How well do first-principles methods describe strontiohurlbutite (SrBe2(PO4)2)?

Density: calculated: DFT-r2SCAN 3.24 g/cm³ | measured: 3.244 g/cm³ (strontiohurlbutite, calculated from X-ray cell, X-ray diffraction)